DFT results

hexagonal ordered Y2In0.5Al0.5 [P-6m2, No. 187], on the lattice of Sc4InAl; r²SCAN+SOC; DOS near EF (about ±0.2 eV): 1.179 states/eV per atom
tetragonal nickel silicide NiSi [P4/nmm, No. 129], on the lattice of PdSi; DFT (LDA); DOS near EF (about ±0.2 eV): 0.383 states/eV per atom; Fermi velocity averaged over the Fermi surface: 5.167 10⁵ m/s
tetragonal intermetallic NiCu2Al [I4/mmm, No. 139]; DFT-PBEsol; DOS near EF (about ±0.2 eV): 0.420 states/eV per atom; Fermi velocity averaged over the Fermi surface: 7.048 10⁵ m/s; isotropic shear modulus μ (Hill approximation): 56.93 GPa; Young's modulus (Voigt–Reuss–Hill average): 153.5 GPa; C11: 200.3 GPa; C12: 166.8 GPa
tetragonal Cu3AsSe4 [I-42m, No. 121]; PBEsol+SOC; DOS near EF (about ±0.2 eV): 0.305 states/eV per atom
rhombohedral cadmium titanium carbide CdTi2C [R3m, No. 160]; r²SCAN+SOC; DOS near EF (about ±0.2 eV): 0.550 states/eV per atom; Fermi velocity averaged over the Fermi surface: 3.426 10⁵ m/s
tetragonal intermetallic Ir2Pt [I4/mmm, No. 139]; optB88-vdW; DOS near EF (about ±0.2 eV): 1.321 states/eV per atom; Fermi velocity averaged over the Fermi surface: 4.530 10⁵ m/s
tetragonal zirconium ruthenium rhodium boride ZrRuRh2B [P4/mmm, No. 123]; LDA+SOC; DOS near EF (about ±0.2 eV): 0.601 states/eV per atom
rhombohedral cadmium zinc arsenide CdZn2As2 [R-3m, No. 166]; r²SCAN+rVV10; DOS near EF (about ±0.2 eV): 0.208 states/eV per atom
hexagonal Sb2Te [P-3m1], +1% biaxial strain in the (0001) plane; rev-vdW-DF2; DOS near EF (about ±0.2 eV): 0.063 states/eV per atom; strain energy Es: 1.324 meV atom⁻¹; direction-averaged in-plane stress σip (positive for tension): 0.707 GPa
CrB-type ScSi; GAM; DOS near EF (about ±0.2 eV): 0.485 states/eV per atom; Fermi velocity averaged over the Fermi surface: 4.875 10⁵ m/s
tetragonal hafnium germanide Hf2Ge [I4/mcm, No. 140], -0.5% uniaxial strain along [110]; optB88-vdW; DOS near EF (about ±0.2 eV): 0.361 states/eV per atom; strain energy Es: 0.325 meV atom⁻¹; applied uniaxial stress (σ > 0 for tension): -1.039 GPa
orthorhombic Ga2AlPN2 [Imm2, No. 44]; DFT-PBEsol; DOS near EF (about ±0.2 eV): 0.056 states/eV per atom; isotropic shear modulus μ (Hill approximation): 72.53 GPa; Young's modulus (Voigt–Reuss–Hill average): 185.5 GPa; polycrystalline Poisson's ratio ν (Hill average): 0.279; HV (empirical estimate): 10.95 GPa; speed of sound (longitudinal, polycrystalline): 7.220 km/s